Computed values

Within DFT-HSE06, a K atom occupying a B lattice site (KB) in zinc-blende BAs is found to have a distance from the K atom to its nearest neighbour, As (charge +1) of 2.43 Å, a displacement of the K atom from the lattice site (charge +1) of 0.99 Å, a distance from the K atom to its nearest neighbour, As (charge -2) of 2.57 Å and a displacement of the K atom from the lattice site (charge -2) of 0.99 Å.